First-principles data

Substitutional In on the Zn site (In_Zn) (next to 4 Ag and 8 Zn) in Ag₄Zn₅ (I4/mmm) (1 in 15) was studied in r²SCAN, where its electronic density of states near the Fermi level (within about 0.4 eV) equals 0.228 states/eV per atom. Within OFR2, a neutral Si-on-Sn antisite (site 4 of 6) in Sn6GeSi3 (P1) (30-atom cell) is found to have an electronic density of states near the Fermi level (within about 0.4 eV) of 0.128 states/eV per atom. Mn2Fe4Ga2C (P4/mmm) was studied in GGA-PBEsol, where its electronic density of states near the Fermi level (within about 0.4 eV) equals 0.740 states/eV per atom, its spin polarisation near the Fermi level equals -32.23 %, its modulus of rigidity (Hill average) equals 87.66 GPa, its Hill Young's modulus E_H equals 228.3 GPa, its elastic tensor component C11 equals 356.4 GPa and its elastic tensor component C12 equals 90.23 GPa. TaTiNb₅V₅ (P2/m) was studied in optPBE-vdW, where its electronic density of states near the Fermi level (within about 0.4 eV) equals 1.573 states/eV per atom. A neutral C interstitial (Cᵢ) in NbO-type MoN (24-atom cell) was studied in HSE, where its electronic density of states near the Fermi level (within about 0.4 eV) equals 0.281 states/eV per atom. Substitutional Mn on the Ni site (Mn_Ni) in WNiAl₂ (Fm3̄m) (25% Mn) was studied in GGA-PBEsol, where its electronic density of states near the Fermi level (within about 0.4 eV) equals 0.802 states/eV per atom, its spin polarisation near the Fermi level equals -3.33 % and its largest on-site spin moment equals 2.611 μB. A neutral Ta vacancy in Ta3W2Mo3 (R-3m) (32-atom cell) was studied in HISS, where its electronic density of states near the Fermi level (within about 0.4 eV) equals 0.503 states/eV per atom. Sr2AgSn5 (I4mm) was studied in r²SCAN, where its electronic density of states near the Fermi level (within about 0.4 eV) equals 0.383 states/eV per atom. ordered Cs₀.₅K₀.₅AgF₃ (I422) was studied in GGA-PBEsol, where its electronic density of states near the Fermi level (within about 0.4 eV) equals 0.263 states/eV per atom and its excess enthalpy over a mechanical mixture of I4/mcm CsAgF₃ and I4/mcm KAgF₃ equals 3.400 meV atom⁻¹. Neutral antisite Y on the Sb sublattice (Y_Sb) in YPd₄Sb₂ (P4₂/mnm) (28-atom cell) was studied in BLYP, where its electronic density of states near the Fermi level (within about 0.4 eV) equals 0.472 states/eV per atom. Within HSE12s, Ta₅Cu₄Ge₄ (I4/m) is found to have an electronic density of states near the Fermi level (within about 0.4 eV) of 0.224 states/eV per atom. Substitutional Se on the Te site (Se_Te) (4-fold site) in ZrTiTe₃ (P1̄) (1 in 18) was studied in r²SCAN, where its electronic density of states near the Fermi level (within about 0.4 eV) equals 0.634 states/eV per atom. Substitutional Mo on the vanadium site (Mo_V) (site 1 of 2) in tavorite-type LiPVO₄F (25% Mo) was studied in GGA-PBEsol, where its electronic density of states near the Fermi level (within about 0.4 eV) equals 0.343 states/eV per atom, its spin polarisation near the Fermi level equals 100 % and its total spin moment per cell equals 9 μB. A neutral Sb vacancy (V_Sb) in CaScSb (P4/nmm) (24-atom cell) was studied in OFR2, where its electronic density of states near the Fermi level (within about 0.4 eV) equals 0.909 states/eV per atom. Within r2SCAN+SOC, substitutional Rh on the Al site (Rh_Al) (site 2 of 2) in D022 NbAl₃ (1 in 27) is found to have an electronic density of states near the Fermi level (within about 0.4 eV) of 0.338 states/eV per atom. A neutral La vacancy (V_La) in LaZrGe (P4/nmm) (24-atom cell) was studied in r2SCAN+SOC, where its electronic density of states near the Fermi level (within about 0.4 eV) equals 1.065 states/eV per atom. Substitutional Al on the Ga site (Al_Ga) (11-fold site) in CaPd₄Ga₆ (P6̄m2) (16.7% Al) was studied in LDA+SOC, where its electronic density of states near the Fermi level (within about 0.4 eV) equals 0.363 states/eV per atom. Within GGA-PBEsol, a neutral Sb vacancy (4-fold site) in CePdSb2 (P4/nmm) (32-atom cell) (remark: doubtful: the average over energy may be far from the value at the Fermi level itself, and can even change the other way) is found to have an electronic density of states near the Fermi level (within about 0.4 eV) of 2.176 states/eV per atom. Within GGA-PBEsol, Ni substituting for Ru in Ti3Ru (Cmcm) (1 in 8) is found to have an electronic density of states near the Fermi level (within about 0.4 eV) of 1.054 states/eV per atom. Within MS0, Pt₂Zn₃Sn₂ (P6₃/mmc) is found to have an electronic density of states near the Fermi level (within about 0.4 eV) of 0.267 states/eV per atom. Within r2SCAN+rVV10, TaMo₃Se₄Te₄ (P1) is found to have an electronic density of states near the Fermi level (within about 0.4 eV) of 0.325 states/eV per atom. NbPt₂Se₃Te₃ (Cm) was studied in vdW-DF2, where its electronic density of states near the Fermi level (within about 0.4 eV) equals 0.551 states/eV per atom. Substitutional Ni on the Cr site (Ni_Cr) in Zr₂CrZn (P4/mmm) (1 in 8) was studied in r2SCAN+rVV10, where its electronic density of states near the Fermi level (within about 0.4 eV) equals 0.777 states/eV per atom, its spin polarisation near the Fermi level equals -31.02 %, its total spin moment per cell equals 13.43 μB and its largest on-site spin moment equals 2.906 μB. Within optB88-vdW, RhBi2 (P-1) is found to have an electronic density of states near the Fermi level (within about 0.4 eV) of 0.334 states/eV per atom.